Relaxed structures from a DFT study of an ordered monolayer of the carboxylic acid C11H5F17O2 (R-COOH → RCOO* + ½ H2, R = 1H,1H,2H,2H-perfluorodecyl) on bare Cu(110)

They can include metastable forms, forms that only their symmetry keeps from distorting, and reference structures, such as a clean host or a free molecule. Many lattices were held, and may come from another functional. Learned potentials proposed many of the starting structures, and made any amorphous part.

A slab (22 C, 36 Cu, 34 F, 8 H and 4 O atoms), relaxed in rev-vdW-DF2 with the first 12 atoms held:
104
Lattice="-5.035 7.1206 0 -5.035 -3.5603 0 0 0 42" pbc="T T F"
Cu -3.776 -1.78 1
Cu -6.294 1.78 1
Cu -3.776 1.78 1
Cu -1.259 1.78 1
Cu -6.294 5.34 1
Cu -3.776 5.34 1
Cu -5.035 0 2.259
Cu -2.518 0 2.259
Cu 0 0 2.259
Cu -7.553 3.56 2.259
Cu -5.035 3.56 2.259
Cu -2.518 3.56 2.259
Cu -6.289 -1.769 3.536
Cu -3.775 -1.781 3.535
Cu -6.295 1.775 3.547
Cu -3.779 1.788 3.546
Cu -6.292 5.334 3.542
Cu -3.775 5.335 3.548
Cu -2.513 0.015 4.802
Cu -7.537 3.546 4.842
Cu -10.066 3.556 4.827
Cu -5.04 0.014 4.855
Cu -5.037 3.555 4.864
Cu -2.524 3.56 4.864
Cu -3.753 -1.771 6.032
Cu -6.297 -1.767 6.101
Cu -8.806 1.778 6.126
Cu -3.787 1.777 6.137
Cu -6.275 5.363 6.136
Cu -6.288 1.756 6.174
Cu -2.483 0.021 7.293
Cu -7.571 3.582 7.333
Cu -5.049 -3.503 7.358
Cu -4.974 -0.077 7.397
Cu -2.497 3.528 7.388
Cu -5.062 3.559 7.367
O -8.966 4.147 8.944
O -4.135 -0.704 9.131
O -4.93 3.745 9.293
O -2.656 3.741 9.327
C -3.763 -1.842 9.556
C -3.798 3.861 9.879
H -7.124 4.633 10.667
C -3.041 -1.968 10.878
H -1.992 -0.07 11.206
C -3.877 4.193 11.347
H -4.48 5.113 11.421
H -6.931 1.535 11.527
H -8.668 4.446 11.487
C -2.799 -0.669 11.659
H -3.707 -0.045 11.691
H -4.479 3.411 11.837
C -7.575 0.82 12.064
H -7.027 -0.131 12.153
C -2.421 -1.044 13.085
F -6.408 5.17 13.057
F -8.452 2.613 13.342
F -0.908 0.745 13.431
C -7.869 1.358 13.451
F -3.489 -1.676 13.68
F -5.713 2.285 13.755
C -1.991 0.137 14.014
F -3.02 1.044 14.042
F -3.744 4.102 14.079
C -6.633 1.488 14.386
F -6.088 0.238 14.522
F -5.683 5.898 15.442
C -1.635 -0.281 15.492
F -7.394 3.363 15.632
C -6.94 2.086 15.806
F -5.096 -2.095 15.893
F -2.753 -0.832 16.042
F -4.76 2.917 16.256
C -1.153 0.871 16.447
F -7.923 1.337 16.38
F -2.158 1.791 16.553
C -5.727 2.129 16.799
F -5.238 0.861 16.947
F -4.769 6.607 17.783
C -0.766 0.374 17.895
F -6.636 3.931 18.086
C -6.097 2.682 18.227
F -4.265 -1.423 18.366
F -1.842 -0.26 18.442
F -3.957 3.625 18.688
F -7.026 1.856 18.781
C -5.355 -2.053 18.887
F -6.373 -1.15 19.017
C -4.887 2.784 19.219
F -4.332 1.543 19.366
F -9.017 3.633 20.236
C -4.981 -2.561 20.324
F -5.741 4.597 20.525
C -5.262 3.323 20.644
F -3.35 -0.881 20.87
F -1.04 0.422 20.895
F -6.227 2.538 21.199
F -3.079 4.156 21.209
C -4.486 -1.454 21.312
F -5.424 -0.498 21.489
C -4.075 3.369 21.662
F -3.587 2.132 21.902
F -4.238 -2.04 22.508
F -4.537 3.882 22.827

A slab (22 C, 36 Cu, 34 F, 8 H and 4 O atoms), relaxed in rev-vdW-DF2 with the first 12 atoms held:
104
Lattice="-5.035 7.1206 0 -5.035 -3.5603 0 0 0 42" pbc="T T F"
Cu -3.776 -1.78 1
Cu -6.294 1.78 1
Cu -3.776 1.78 1
Cu -1.259 1.78 1
Cu -6.294 5.34 1
Cu -3.776 5.34 1
Cu -5.035 0 2.259
Cu -2.518 0 2.259
Cu 0 0 2.259
Cu -7.553 3.56 2.259
Cu -5.035 3.56 2.259
Cu -2.518 3.56 2.259
Cu -6.29 -1.769 3.537
Cu -3.777 -1.782 3.536
Cu -6.296 1.775 3.547
Cu -3.78 1.788 3.546
Cu -6.293 5.332 3.541
Cu -3.776 5.334 3.548
Cu -2.515 0.013 4.798
Cu -7.539 3.545 4.843
Cu -5.033 7.115 4.827
Cu -5.042 0.014 4.858
Cu -5.039 3.554 4.863
Cu -2.526 3.559 4.864
Cu -3.757 -1.772 6.035
Cu -6.298 -1.765 6.1
Cu -3.791 1.775 6.138
Cu -3.774 5.337 6.125
Cu -6.28 5.358 6.133
Cu -6.293 1.755 6.176
Cu -2.485 0.02 7.282
Cu -7.577 3.584 7.337
Cu -5.055 -3.51 7.353
Cu -4.975 -0.079 7.407
Cu -2.503 3.529 7.387
Cu -5.068 3.559 7.364
O -8.983 4.129 8.942
O -4.225 -0.733 9.162
O -4.937 3.718 9.291
O -2.663 3.711 9.327
C -3.821 -1.863 9.572
C -3.806 3.817 9.88
H -7.191 4.619 10.699
C -3.112 -1.987 10.901
H -2.099 -0.069 11.21
C -3.885 4.1 11.358
H -6.969 1.511 11.508
H -8.74 4.425 11.506
H -4.543 4.977 11.471
C -2.883 -0.686 11.68
H -3.802 -0.082 11.733
H -4.43 3.267 11.831
C -7.586 0.786 12.061
H -7.006 -0.145 12.165
F -6.431 5.186 13.044
C -2.466 -1.054 13.096
F -8.483 2.591 13.307
F -0.986 0.769 13.421
C -7.891 1.343 13.438
F -3.505 -1.713 13.711
F -5.754 2.307 13.748
C -2.047 0.135 14.018
F -3.095 1.019 14.063
F -3.765 4.089 14.073
C -6.663 1.495 14.377
F -6.097 0.253 14.516
F -5.679 5.93 15.416
C -1.657 -0.278 15.489
F -7.459 3.357 15.62
C -6.985 2.089 15.796
F -5.13 -2.087 15.894
F -2.75 -0.865 16.053
F -4.812 2.94 16.247
C -1.193 0.883 16.44
F -7.958 1.325 16.367
F -2.201 1.803 16.524
C -5.776 2.151 16.793
F -5.278 0.888 16.954
F -4.85 6.607 17.807
C -0.828 0.399 17.898
F -6.682 3.968 18.059
C -6.154 2.717 18.214
F -4.303 -1.412 18.348
F -1.921 -0.2 18.446
F -4.009 3.647 18.682
F -7.094 1.904 18.769
C -5.4 -2.022 18.876
F -6.409 -1.107 18.993
C -4.949 2.816 19.213
F -4.406 1.571 19.369
F -9.05 3.691 20.237
C -5.029 -2.517 20.318
F -5.807 4.637 20.506
C -5.326 3.364 20.633
F -3.442 -0.788 20.842
F -1.08 0.452 20.89
F -6.29 2.58 21.191
F -3.149 4.213 21.194
C -4.553 -1.396 21.3
F -5.519 -0.47 21.49
C -4.138 3.419 21.649
F -3.64 2.184 21.886
F -4.27 -1.973 22.491
F -4.601 3.926 22.816

A slab (22 C, 36 Cu, 34 F, 8 H and 4 O atoms), relaxed in rev-vdW-DF2 with the first 12 atoms held:
104
Lattice="-5.035 7.1206 0 -5.035 -3.5603 0 0 0 42" pbc="T T F"
Cu -3.776 -1.78 1
Cu -6.294 1.78 1
Cu -3.776 1.78 1
Cu -1.259 1.78 1
Cu -6.294 5.34 1
Cu -3.776 5.34 1
Cu -5.035 0 2.259
Cu -2.518 0 2.259
Cu 0 0 2.259
Cu -7.553 3.56 2.259
Cu -5.035 3.56 2.259
Cu -2.518 3.56 2.259
Cu -6.29 -1.777 3.538
Cu -3.777 -1.786 3.536
Cu -6.29 1.787 3.548
Cu -3.778 1.783 3.544
Cu -6.292 5.329 3.543
Cu -3.778 5.343 3.542
Cu -7.558 0.013 4.811
Cu -2.517 -0.005 4.805
Cu -10.066 3.556 4.84
Cu -5.035 0.004 4.853
Cu -7.541 3.552 4.859
Cu -5.028 3.562 4.871
Cu -3.759 -1.789 6.087
Cu -8.811 1.815 6.146
Cu -3.793 1.766 6.142
Cu -1.279 1.785 6.069
Cu -6.278 5.341 6.122
Cu -6.279 1.781 6.153
Cu -7.544 0 7.269
Cu -2.529 0.001 7.278
Cu -5.072 -3.506 7.351
Cu -5.036 -0.071 7.395
Cu -7.543 3.568 7.383
Cu -4.987 3.566 7.396
O -5.093 -0.676 9.241
O -0.447 0.631 9.151
O -5.091 3.751 9.34
O -7.36 3.856 9.297
C -5.303 -1.821 9.762
C -6.228 3.929 9.888
C -5.375 -1.914 11.271
C -6.294 4.289 11.355
H -6.804 5.266 11.402
H -1.386 1.417 11.541
H -4.793 -2.802 11.561
H -3.913 -0.337 11.63
H -4.256 5.043 11.575
H -6.975 3.576 11.848
H -5.591 0.164 11.938
C -4.883 -0.676 12.025
C -4.954 4.364 12.091
H -4.477 3.374 12.162
F -5.767 6.157 13.408
C -4.711 -1.04 13.488
C -5.219 4.885 13.493
F -3.789 -2.067 13.589
F -3.148 0.713 13.806
F -8.071 2.191 13.808
F -5.902 -1.508 13.994
F -6.148 4.08 14.111
C -4.232 0.126 14.407
C -3.974 4.966 14.43
F -5.24 1.056 14.457
F -3.458 3.701 14.546
F -9.794 3.243 15.727
F -2.779 -1.163 15.776
C -3.84 -0.308 15.864
C -4.267 5.538 15.867
F -2.385 1.521 16.3
F -7.109 2.812 16.284
F -4.906 -0.97 16.399
F -5.219 4.749 16.44
C -3.439 0.851 16.843
C -8.077 2.038 16.847
F -7.592 0.771 17.015
F -4.497 1.707 16.965
F -8.906 3.904 18.093
F -1.993 -0.525 18.164
C -3.035 0.35 18.282
C -8.435 2.632 18.264
F -6.269 3.5 18.748
F -4.102 -0.3 18.825
F -1.508 2.118 18.755
F -4.379 5.426 18.822
C -2.598 1.484 19.274
C -7.236 2.696 19.274
F -6.727 1.438 19.44
F -3.62 2.384 19.398
F -1.193 0.085 20.62
F -8.128 4.512 20.559
C -2.223 0.978 20.71
C -7.615 3.253 20.69
F -5.697 -0.839 21.264
F -3.299 0.359 21.271
F -8.554 2.447 21.261
F -5.47 4.183 21.251
C -1.772 2.097 21.707
C -6.425 3.347 21.701
F -5.879 2.132 21.928
F -2.75 3.012 21.892
F -1.496 1.516 22.897
F -6.905 3.828 22.872

A slab (36 Cu atoms), relaxed in rev-vdW-DF2 with the first 12 atoms held:
36
Lattice="-5.035 7.1206 0 -5.035 -3.5603 0 0 0 42" pbc="T T F"
Cu -3.776 -1.78 1
Cu -6.294 1.78 1
Cu -3.776 1.78 1
Cu -1.259 1.78 1
Cu -6.294 5.34 1
Cu -3.776 5.34 1
Cu -5.035 0 2.259
Cu -2.518 0 2.259
Cu 0 0 2.259
Cu -7.553 3.56 2.259
Cu -5.035 3.56 2.259
Cu -2.518 3.56 2.259
Cu -3.776 -1.78 3.574
Cu -6.294 1.78 3.574
Cu -3.777 1.781 3.574
Cu -1.259 1.78 3.574
Cu -6.294 5.34 3.574
Cu -3.777 5.341 3.574
Cu -5.035 0.001 4.844
Cu -2.518 0.001 4.843
Cu -0.001 0 4.843
Cu -7.553 3.56 4.844
Cu -5.036 3.561 4.844
Cu -2.518 3.561 4.844
Cu -3.776 -1.779 6.187
Cu -6.295 1.781 6.19
Cu -3.777 1.78 6.189
Cu -1.26 1.781 6.187
Cu -6.294 5.342 6.188
Cu -3.777 5.341 6.189
Cu -5.036 -0.001 7.374
Cu -2.518 0.001 7.373
Cu -0.001 0.001 7.373
Cu -7.553 3.562 7.373
Cu -5.036 3.561 7.373
Cu -2.519 3.56 7.374

A slab (22 C, 42 Cu, 34 F, 8 H and 4 O atoms), relaxed in rev-vdW-DF2 with the first 14 atoms held:
110
Lattice="7.5525 7.1206 0 -5.035 3.5603 0 0 0 42" pbc="T T F"
Cu -1.259 1.78 1
Cu 1.259 1.78 1
Cu -1.259 5.34 1
Cu 1.259 5.34 1
Cu 3.776 5.34 1
Cu 1.259 8.901 1
Cu 3.776 8.901 1
Cu 0 0 2.259
Cu -2.517 3.56 2.259
Cu 0 3.56 2.259
Cu 2.518 3.56 2.259
Cu 0 7.121 2.259
Cu 2.517 7.121 2.259
Cu 5.035 7.121 2.259
Cu -1.258 1.778 3.54
Cu 1.257 1.785 3.538
Cu -1.259 5.348 3.567
Cu 1.262 5.344 3.566
Cu 3.775 5.347 3.565
Cu 1.26 8.894 3.553
Cu 3.772 8.888 3.554
Cu -2.52 3.555 4.825
Cu 0.008 3.58 4.848
Cu 7.541 7.118 4.848
Cu 2.529 3.569 4.852
Cu 0.006 7.126 4.851
Cu 2.509 7.115 4.898
Cu 5.027 7.109 4.868
Cu 1.282 1.792 6.046
Cu -1.268 1.8 6.104
Cu 3.758 8.9 6.131
Cu -1.236 5.304 6.195
Cu 1.265 5.339 6.193
Cu 3.763 5.349 6.194
Cu 1.261 8.92 6.17
Cu 0.021 0.074 7.349
Cu -2.499 3.535 7.345
Cu -0.027 7.12 7.345
Cu 0.007 3.499 7.419
Cu 2.539 3.539 7.377
Cu 5.052 7.141 7.368
Cu 2.48 7.137 7.458
O 1.075 2.885 9.048
O -4.002 4.16 8.989
O 4.985 7.499 9.273
O 2.718 7.462 9.374
C 1.393 1.726 9.493
C 3.874 7.625 9.888
H -1.901 4.517 10.395
H 3.375 3.515 10.501
C -2.736 5.177 10.694
H -1.622 1.757 11.251
C 2.831 2.932 11.264
C 3.928 8.02 11.35
H 3.365 8.964 11.45
H -3.291 4.62 11.468
H 2.016 3.56 11.656
H 5.886 7.202 11.841
F -0.164 5.447 11.873
H 3.366 7.27 11.931
C 5.36 8.169 11.873
C -1.244 6.152 12.386
F 0.274 7.994 12.45
F -0.011 2.492 13.209
C -0.674 7.347 13.207
C -2.201 1.558 13.299
F -2.777 2.813 13.345
F -1.873 5.325 13.298
F 3.349 4.673 13.459
F -0.243 0.382 13.876
C -0.79 1.635 13.958
F 4.584 7.857 14.092
F 0.655 5.741 14.369
F 2.084 7.913 14.542
C -0.048 6.895 14.574
F 5.395 5.607 15.153
C 0.911 7.924 15.238
F -1.066 6.654 15.449
C -0.755 2.111 15.453
F -1.355 3.332 15.527
F 1.291 3.321 15.511
F -3.642 4.679 15.779
C 0.68 2.239 16.077
F -1.467 1.219 16.204
F 2.792 9.375 16.717
F 3.542 7.279 16.782
C 1.191 7.609 16.759
F 1.153 6.26 16.961
C 2.583 8.133 17.246
F 0.206 8.191 17.503
C 0.677 2.432 17.639
F -2.035 5.439 17.761
F -0.174 3.453 17.945
F 2.436 4.026 17.87
F 0.226 1.283 18.225
C 2.083 2.763 18.25
F -2.798 2.373 18.67
C 2.72 8.232 18.801
F 4.929 7.344 19.107
F 1.979 9.283 19.248
C 4.182 8.447 19.307
F 2.249 7.081 19.368
C 2.135 2.69 19.814
F -0.502 6.199 19.921
F 3.563 4.587 20.244
F -3.001 4.948 20.207
F 1.09 3.396 20.339
C 3.451 3.257 20.445
F 4.149 8.71 20.633
F -1.614 6.584 21.776

A slab (22 C, 42 Cu, 34 F, 8 H and 4 O atoms), relaxed in rev-vdW-DF2 with the first 14 atoms held:
110
Lattice="7.5525 7.1206 0 -5.035 3.5603 0 0 0 42" pbc="T T F"
Cu -1.259 1.78 1
Cu 1.259 1.78 1
Cu -1.259 5.34 1
Cu 1.259 5.34 1
Cu 3.776 5.34 1
Cu 1.259 8.901 1
Cu 3.776 8.901 1
Cu 0 0 2.259
Cu -2.517 3.56 2.259
Cu 0 3.56 2.259
Cu 2.518 3.56 2.259
Cu 0 7.121 2.259
Cu 2.517 7.121 2.259
Cu 5.035 7.121 2.259
Cu -1.257 1.772 3.544
Cu 1.257 1.787 3.542
Cu 1.263 5.343 3.564
Cu 3.775 5.348 3.564
Cu -1.257 5.352 3.565
Cu 1.26 8.898 3.557
Cu 3.772 8.885 3.554
Cu -2.517 3.554 4.804
Cu 0.007 3.576 4.847
Cu 0.009 7.131 4.849
Cu 2.528 3.569 4.859
Cu 2.511 7.118 4.899
Cu 5.024 7.109 4.872
Cu 2.512 10.673 4.861
Cu -1.255 1.783 6.102
Cu 1.284 1.788 6.061
Cu 3.755 8.908 6.142
Cu -1.235 5.321 6.179
Cu 1.267 5.336 6.183
Cu 3.76 5.34 6.199
Cu 1.26 8.928 6.179
Cu -2.481 3.54 7.281
Cu -0.03 7.116 7.345
Cu 0.047 0.081 7.393
Cu -0.006 3.529 7.414
Cu 2.531 3.523 7.412
Cu 2.47 7.131 7.448
Cu 5.043 7.141 7.369
O 1.128 2.981 9.01
O 0.599 0.767 9.161
O 4.932 7.524 9.261
O 2.666 7.448 9.366
C 1.215 1.806 9.548
C 3.82 7.624 9.879
H -2.048 4.532 10.291
H 3.281 3.492 10.602
C -2.862 5.164 10.7
H -1.768 1.931 11.313
C 2.761 2.861 11.342
C 3.879 7.986 11.348
H -3.376 4.544 11.451
H 3.257 8.886 11.496
H 5.928 7.314 11.642
H 1.976 3.469 11.818
F -0.224 5.308 11.785
C 5.313 8.207 11.839
H 3.384 7.18 11.915
C -1.272 5.986 12.394
F 0.277 7.799 12.514
F -0.098 2.442 13.207
F -1.87 5.096 13.268
C -0.652 7.121 13.267
C 5.326 8.486 13.326
F -2.937 2.515 13.604
F 3.393 4.442 13.609
F -0.182 0.292 13.757
C -0.796 1.502 13.934
F 4.706 7.453 13.995
F 0.723 5.457 14.282
C 0.021 6.59 14.582
F 2.165 7.604 14.574
F 5.487 5.278 15.253
C 0.996 7.59 15.278
C -0.737 1.917 15.447
F 1.392 2.964 15.536
F -0.966 6.286 15.471
F -1.252 3.174 15.557
F -3.711 4.319 15.803
C 0.693 1.929 16.091
F 6.039 8.17 16.162
F 3.647 6.943 16.816
C 1.286 7.208 16.781
F 2.837 9.018 16.817
F 1.291 5.85 16.908
C 2.66 7.752 17.299
F 0.284 7.719 17.552
C 0.688 2.108 17.655
F -2.041 5.046 17.728
F 2.497 3.64 17.941
F -0.118 3.158 17.978
F 0.187 0.971 18.222
C 2.109 2.373 18.267
F -2.743 1.952 18.752
C 2.78 7.802 18.858
F 4.99 6.923 19.186
F 2.019 8.826 19.331
F 2.321 6.625 19.381
C 4.236 8.021 19.382
C 2.174 2.229 19.825
F -0.46 5.711 19.874
F -2.99 4.474 20.16
F 1.15 2.935 20.39
F 3.628 4.077 20.358
C -1.526 6.298 20.464
F 4.191 8.283 20.709
F -1.528 5.968 21.777

A slab (22 C, 42 Cu, 34 F, 8 H and 4 O atoms), relaxed in rev-vdW-DF2 with the first 14 atoms held:
110
Lattice="-7.5525 3.5603 0 -2.5175 -7.1206 0 0 0 42" pbc="T T F"
Cu -3.776 -5.34 1
Cu -8.811 -1.78 1
Cu -6.294 -1.78 1
Cu -3.776 -1.78 1
Cu -1.259 -1.78 1
Cu -6.294 1.78 1
Cu -3.776 1.78 1
Cu -7.552 -3.56 2.259
Cu -5.035 -3.56 2.259
Cu -2.517 -3.56 2.259
Cu -7.552 0 2.259
Cu -5.035 0 2.259
Cu -2.517 0 2.259
Cu 0 0 2.259
Cu -6.291 -5.338 3.545
Cu -3.776 -5.35 3.545
Cu -3.777 -1.778 3.546
Cu -8.81 -1.788 3.55
Cu -6.294 -1.787 3.55
Cu -1.26 -1.769 3.558
Cu -6.296 1.789 3.551
Cu -2.518 -3.557 4.816
Cu -7.555 0.011 4.819
Cu -5.039 0.011 4.808
Cu -7.549 -3.564 4.856
Cu -5.027 -3.561 4.851
Cu -2.526 -0.002 4.866
Cu -0.002 -0.004 4.865
Cu -3.772 -5.356 6.111
Cu -6.297 -5.329 6.122
Cu -8.805 -1.794 6.12
Cu -6.288 -1.779 6.107
Cu -3.779 -1.766 6.134
Cu -1.267 -1.751 6.158
Cu -6.305 1.825 6.157
Cu -2.476 -3.56 7.299
Cu -7.556 0.014 7.316
Cu -5.083 0.032 7.29
Cu -2.543 -7.103 7.428
Cu -7.531 -3.573 7.403
Cu -4.967 -3.604 7.354
Cu -2.592 0.007 7.425
O -7.221 -2.741 9.141
O -4.996 -3.173 9.249
O -2.776 -6.688 9.308
O -2.527 0.395 9.346
C -6.063 -2.593 9.655
C -1.387 0.609 9.881
H -5.278 -0.784 10.394
H -7.811 -0.563 10.502
C -5.911 -1.605 10.785
H -3.25 -5.035 11.227
C -3.832 -5.97 11.296
H -5.838 -5.115 11.308
C -7.25 -1.081 11.298
H -5.325 -2.079 11.587
H -7.873 -1.919 11.644
H -3.219 -6.668 11.89
C -5.182 -5.705 11.968
F -6.448 1.053 11.989
H -3.187 0.475 12.204
F -1.589 -2.592 12.29
C -7.038 -0.118 12.444
F -4.339 -3.726 12.993
F -7.071 -3.843 13.212
C -8.364 0.26 13.178
C -4.968 -4.936 13.261
F -6.175 -0.668 13.368
F -9.012 -0.909 13.475
C -6.283 -4.609 14.043
F -4.133 -5.642 14.101
F -7.608 2.28 14.162
F -4.41 1.331 14.279
F -2.793 -1.405 14.432
C -8.208 1.095 14.494
F -5.489 -2.657 15.157
C -1.998 -2.156 15.253
F -7.398 0.405 15.346
C -6.107 -3.848 15.409
F -8.252 -2.796 15.38
F -2.622 -3.337 15.523
F -5.309 -4.604 16.217
C -7.446 -3.549 16.185
F -1.163 -0.209 16.353
F -5.547 2.385 16.451
C -1.798 -1.389 16.613
F -3.941 -0.327 16.593
F -6.647 -1.582 17.286
F -1.011 -2.152 17.426
C -3.129 -1.081 17.389
C -7.249 -2.779 17.547
F -9.407 -1.745 17.54
F -3.751 -2.265 17.668
C -8.582 -2.491 18.333
F -6.434 -3.523 18.351
F -2.322 0.882 18.5
F -9.191 -3.68 18.617
C -2.924 -0.318 18.744
F -5.103 0.712 18.805
F -7.803 -0.511 19.438
C -4.24 -0.021 19.539
F -2.124 -1.06 19.564
C -8.387 -1.719 19.686
F -3.008 -4.235 19.756
F -4.843 -1.169 19.918
C -2.155 -4.991 20.479
F -7.579 -2.447 20.51
F -3.913 0.681 20.648
F -2.772 -6.139 20.834
F -1.829 -4.314 21.605

A slab (42 Cu atoms), relaxed in rev-vdW-DF2 with the first 14 atoms held:
42
Lattice="-7.5525 3.5603 0 -2.5175 -7.1206 0 0 0 42" pbc="T T F"
Cu -3.776 -5.34 1
Cu -8.811 -1.78 1
Cu -6.294 -1.78 1
Cu -3.776 -1.78 1
Cu -1.259 -1.78 1
Cu -6.294 1.78 1
Cu -3.776 1.78 1
Cu -7.552 -3.56 2.259
Cu -5.035 -3.56 2.259
Cu -2.517 -3.56 2.259
Cu -7.552 0 2.259
Cu -5.035 0 2.259
Cu -2.517 0 2.259
Cu 0 0 2.259
Cu -3.775 -5.339 3.567
Cu -8.812 -1.779 3.566
Cu -6.293 -1.78 3.564
Cu -3.776 -1.782 3.57
Cu -1.258 -1.78 3.563
Cu -6.294 1.781 3.569
Cu -3.776 1.781 3.564
Cu -7.554 -3.559 4.834
Cu -5.037 -3.562 4.834
Cu -2.517 -3.559 4.838
Cu -7.554 -0.001 4.833
Cu -5.036 0.001 4.834
Cu -2.518 0.001 4.832
Cu -0.002 0.001 4.835
Cu -3.778 -5.34 6.178
Cu -8.812 -1.781 6.178
Cu -6.293 -1.779 6.177
Cu -3.776 -1.779 6.173
Cu -1.258 -1.778 6.176
Cu -6.294 1.78 6.177
Cu -3.778 1.779 6.176
Cu -7.552 -3.56 7.354
Cu -5.037 -3.56 7.354
Cu -2.519 -3.558 7.353
Cu -7.554 0 7.355
Cu -5.036 0 7.356
Cu -2.519 -0.001 7.354
Cu 0 0 7.356

A slab (42 Cu atoms), relaxed in rev-vdW-DF2 with the first 14 atoms held:
42
Lattice="7.5525 7.1206 0 -5.035 3.5603 0 0 0 42" pbc="T T F"
Cu -1.259 1.78 1
Cu 1.259 1.78 1
Cu -1.259 5.34 1
Cu 1.259 5.34 1
Cu 3.776 5.34 1
Cu 1.259 8.901 1
Cu 3.776 8.901 1
Cu 0 0 2.259
Cu -2.517 3.56 2.259
Cu 0 3.56 2.259
Cu 2.518 3.56 2.259
Cu 0 7.121 2.259
Cu 2.517 7.121 2.259
Cu 5.035 7.121 2.259
Cu -1.259 1.78 3.579
Cu 1.259 1.781 3.58
Cu -1.259 5.342 3.58
Cu 1.259 5.34 3.581
Cu 3.776 5.34 3.58
Cu 1.258 8.9 3.58
Cu 3.776 8.9 3.579
Cu 0 -0.001 4.854
Cu -2.517 3.56 4.854
Cu 0 3.561 4.855
Cu 2.518 3.56 4.856
Cu 0 7.121 4.856
Cu 2.518 7.12 4.856
Cu 5.034 7.12 4.855
Cu -1.259 1.78 6.203
Cu 1.26 1.779 6.205
Cu -1.257 5.34 6.207
Cu 1.258 5.341 6.209
Cu 3.776 5.34 6.209
Cu 1.257 8.901 6.208
Cu 3.776 8.902 6.205
Cu 0 0.001 7.39
Cu -2.517 3.559 7.39
Cu -0.001 3.558 7.39
Cu 2.518 3.557 7.392
Cu 0 7.121 7.391
Cu 2.518 7.121 7.39
Cu 5.034 7.124 7.39

A slab (11 C, 24 Cu, 17 F, 4 H and 2 O atoms), relaxed in rev-vdW-DF2 with the first 8 atoms held:
58
Lattice="5.035 0 0 0 7.1206 0 0 0 42" pbc="T T F"
Cu 1.259 1.78 1
Cu 3.776 1.78 1
Cu 1.259 5.34 1
Cu 3.776 5.34 1
Cu 0 0 2.259
Cu 2.518 0 2.259
Cu 0 3.56 2.259
Cu 2.518 3.56 2.259
Cu 1.259 5.338 3.549
Cu 1.255 1.78 3.564
Cu 3.778 1.78 3.559
Cu 3.776 5.338 3.556
Cu 2.52 0.023 4.837
Cu 2.521 3.532 4.844
Cu 5.028 0.012 4.852
Cu 5.03 3.546 4.856
Cu 1.267 5.333 6.044
Cu 3.763 5.328 6.131
Cu 1.249 1.784 6.157
Cu 3.801 1.788 6.233
Cu 2.521 0.011 7.338
Cu 2.537 3.544 7.38
Cu 0.009 3.623 7.432
Cu 5.023 7.05 7.392
O 1.222 4.179 9.02
O 1.069 6.45 8.999
C 1.545 5.349 9.45
H 3.632 0.147 10.024
H 3.434 4.788 10.271
C 2.579 5.427 10.556
C 3.002 6.87 10.84
H 2.109 0.387 10.903
H 2.132 4.96 11.451
F 5.026 1.82 11.577
F 4.959 6.31 12.1
C 3.759 7.009 12.139
F 2.946 2.116 12.288
C 4.088 1.382 12.481
F 3.026 6.475 13.174
F 0.85 3.611 13.405
C 4.608 1.657 13.935
F 3.774 3.885 14.034
F 0.712 0.924 14.118
C 4.912 3.167 14.256
F 3.658 1.234 14.816
F 1.638 5.378 15.249
C 0.346 3.43 15.736
F 4.548 5.669 15.827
F 1.486 2.711 15.954
C 0.641 4.938 16.068
F 4.408 2.995 16.586
F 2.416 0.041 17.119
C 1.078 5.202 17.551
F 0.322 0.361 17.708
F 2.198 4.472 17.827
C 1.408 6.697 17.885
F 0.077 4.819 18.396
F 1.783 6.765 19.182

A slab (11 C, 24 Cu, 17 F, 4 H and 2 O atoms), relaxed in rev-vdW-DF2 with the first 8 atoms held:
58
Lattice="5.035 0 0 0 7.1206 0 0 0 42" pbc="T T F"
Cu 1.259 1.78 1
Cu 3.776 1.78 1
Cu 1.259 5.34 1
Cu 3.776 5.34 1
Cu 0 0 2.259
Cu 2.518 0 2.259
Cu 0 3.56 2.259
Cu 2.518 3.56 2.259
Cu 1.254 1.782 3.565
Cu 3.779 1.784 3.56
Cu 1.259 5.339 3.551
Cu 3.777 5.336 3.557
Cu 2.523 0.021 4.815
Cu 5.025 0.013 4.865
Cu 2.52 3.533 4.854
Cu 0.001 3.552 4.854
Cu 1.273 5.338 6.061
Cu 3.771 5.325 6.131
Cu 1.247 1.783 6.164
Cu 3.798 1.806 6.224
Cu 2.536 0.014 7.283
Cu 2.523 3.564 7.406
Cu 5.026 3.603 7.426
Cu 0.008 7.059 7.418
O 1.175 4.125 9.001
O 0.612 6.32 9.168
C 1.284 5.306 9.525
H 3.3 0.196 10.08
H 3.171 4.844 10.418
C 2.289 5.462 10.651
H 1.74 0.419 10.91
C 2.655 6.93 10.889
F 4.611 1.943 11.618
H 1.829 5.022 11.555
C 3.37 0.001 12.206
F 4.575 6.433 12.226
F 2.522 2.217 12.316
C 3.676 1.504 12.524
F 2.605 6.614 13.231
F 0.418 3.757 13.438
C 4.187 1.8 13.979
F 3.336 4.02 14.056
F 0.297 1.08 14.176
C 4.479 3.313 14.289
F 3.237 1.379 14.86
F 1.195 5.536 15.282
C 4.942 3.588 15.77
F 4.098 5.824 15.837
F 1.05 2.879 15.995
C 0.191 5.098 16.095
F 3.97 3.153 16.621
F 1.966 0.202 17.145
C 0.611 5.376 17.58
F 4.9 0.54 17.699
F 1.723 4.643 17.88
C 0.944 6.872 17.901
F 4.632 5.008 18.416
F 1.302 6.956 19.203
